DFT results

SrMgSi (P-62m, No. 189); LAK; atomic volume 25.5 Å³/atom
(110) L12 TiIr3 surface (Pm-3m, No. 221); r2SCAN; γ_surf 3.02 J/m^2